beta-silver gallium oxide by r²SCAN => nearest neighbours (Ga–O) 1.84 Å, nearest neighbours (Ag–O) 2.32 Å